Simulation summary

Calculations on RuO4 adsorbed on a full inhibitor layer of (dimethylamino)trimethylsilane (bound by SiMe3(NMe2) + H* → SiC3H9* + C2H7N; 0.7 per nm²) on methylated amorphous SiO2 (a model of SiOCH), with 2.8 Si-CH3 and 1.4 OH per nm² (1.45 nm² cell) with transition-state theory on rev-vdW-DF2//r²SCAN+rVV10 (remark: not checked against measurements; one patch of a glass that a learned potential made; the slab may have a lower form; with estimated vibrations) yield an Arrhenius parameter Ea of molecular desorption at 250 °C of 0.36 eV, a base-10 logarithm of the rate constant for desorption of the intact molecule in s⁻¹ at 150 °C of 11.1, a base-10 logarithm of the rate constant for desorption of the intact molecule in s⁻¹ at 250 °C of 11.9 and a base-10 logarithm of the rate constant for desorption of the intact molecule in s⁻¹ at 350 °C of 12.5.

With transition-state theory on r²SCAN+rVV10, we obtain for (cyclopentadienyl)trimethoxohafnium adsorbed on a full inhibitor layer of acetylacetone (enol) (bound by Hacac → C5H7O2* + ½ H2; 2.5 per nm²) on Ru (0001), bare (in-plane cell area 1.57 nm²) (remark: not checked against measurements; with estimated vibrations) an Arrhenius parameter Ea of molecular desorption at 250 °C of 0.79 eV, a log10 of the frequency factor for molecular desorption in s⁻¹ at 250 °C of 18.3, a base-10 logarithm of the rate constant for desorption of the intact molecule in s⁻¹ at 150 °C of 8.9, a base-10 logarithm of the rate constant for desorption of the intact molecule in s⁻¹ at 250 °C of 10.7 and a base-10 logarithm of the rate constant for desorption of the intact molecule in s⁻¹ at 350 °C of 11.9.

Calculations on bis(ethylcyclopentadienyl)ruthenium adsorbed on a full inhibitor layer of bis(dimethylamino)dimethylsilane (bound by SiMe2(NMe2)2 + H* → SiC4H12N* + C2H7N; 2.0 per nm²), less one molecule per cell, on β-Si₃N₄(0001) with mixed OH/NH termination (6.0 and 6.0 groups per nm², respectively) (in-plane cell area 1.50 nm²) with transition-state theory on rev-vdW-DF2//r²SCAN+rVV10 (remark: not checked against measurements; the slab has a lower form; with estimated vibrations) yield an Arrhenius parameter Ea of molecular desorption at 250 °C of 0.94 eV, a base-10 logarithm of the rate constant for desorption of the intact molecule in s⁻¹ at 150 °C of 7.0, a base-10 logarithm of the rate constant for desorption of the intact molecule in s⁻¹ at 250 °C of 9.2 and a base-10 logarithm of the rate constant for desorption of the intact molecule in s⁻¹ at 350 °C of 10.6.

Calculations on MoOCl4 adsorbed on a full inhibitor layer of acetylacetone (enol) (bound by Hacac + OH* → C5H7O2* + H2O; 3.6 per nm²), less one molecule per cell, on amorphous Al₂O₃ surface with an OH density of 7.2 nm⁻² (in-plane cell area 1.11 nm²) with transition-state theory on HSE06-D3(BJ)//r²SCAN+rVV10 (remark: not checked against measurements; a better pose may have been missed; its electronic state is in doubt; one patch of a glass that a learned potential made; the slab has a lower form; with estimated vibrations) yield an Arrhenius parameter Ea of molecular desorption at 400 °C of 0.57 eV, a base-10 logarithm of the rate constant for desorption of the intact molecule in s⁻¹ at 250 °C of 11.1, a base-10 logarithm of the rate constant for desorption of the intact molecule in s⁻¹ at 400 °C of 12.3 and a base-10 logarithm of the rate constant for desorption of the intact molecule in s⁻¹ at 550 °C of 13.1.

Calculations on bis(ethylcyclopentadienyl)ruthenium adsorbed on a full inhibitor layer of bis(dimethylamino)dimethylsilane (bound by SiMe2(NMe2)2 → SiC4H12N* + C2H6N*; 1.3 per nm²) on W (110), bare (in-plane cell area 1.48 nm²) with transition-state theory on r²SCAN+rVV10 (remark: not checked against measurements; with estimated vibrations) yield an Arrhenius parameter Ea of molecular desorption at 250 °C of 0.65 eV, a log10 of the frequency factor for molecular desorption in s⁻¹ at 250 °C of 18.2, a base-10 logarithm of the rate constant for desorption of the intact molecule in s⁻¹ at 150 °C of 10.4, a base-10 logarithm of the rate constant for desorption of the intact molecule in s⁻¹ at 250 °C of 12.0 and a base-10 logarithm of the rate constant for desorption of the intact molecule in s⁻¹ at 350 °C of 13.0.